With r²SCAN, we obtain for LaSc5Zn6 (Immm) an avg. Bader vol. (La) of 23.5 Å³, an avg. Bader vol. (Sc) of 12.8 Å³ and an avg. Bader vol. (Zn) of 25.0 Å³.
Calculations on Sc8CO3S3 (R-3m) with r²SCAN yield an avg. Bader vol. (Sc) of 11.7 Å³, an avg. Bader vol. (C) of 17.2 Å³, an avg. Bader vol. (O) of 13.2 Å³ and an avg. Bader vol. (S) of 23.4 Å³.
With r²SCAN, we obtain for HfRh2P2 (P-3m1) an avg. Bader vol. (Hf) of 13.0 Å³, an avg. Bader vol. (Rh) of 16.5 Å³ and an avg. Bader vol. (P) of 15.8 Å³.
With r²SCAN, we obtain for TaRh2Cu (P4/mmm) an avg. Bader vol. (Ta) of 12.5 Å³, an avg. Bader vol. (Rh) of 16.1 Å³ and an avg. Bader vol. (Cu) of 11.3 Å³.
Calculations on FeCu5Au6 (Immm) with r²SCAN yield an avg. Bader vol. (Fe) of 10.5 Å³, an avg. Bader vol. (Cu) of 10.9 Å³ and an avg. Bader vol. (Au) of 18.5 Å³.
Calculations on Cu2CoBr5 (Cm) with r2SCAN+U+rVV10 yield an avg. Bader vol. (Cu) of 15.0 Å³, an avg. Bader vol. (Co) of 13.8 Å³ and an avg. Bader vol. (Br) of 35.0 Å³.
With r2SCAN+U, we obtain for Fr2PuI6 (Fm-3m) an avg. Bader vol. (Fr) of 47.9 Å³, an avg. Bader vol. (Pu) of 20.9 Å³ and an avg. Bader vol. (I) of 53.6 Å³.
Calculations on ScIrZn (P-62m) with r²SCAN yield an avg. Bader vol. (Sc) of 10.3 Å³, an avg. Bader vol. (Ir) of 24.3 Å³ and an avg. Bader vol. (Zn) of 14.4 Å³.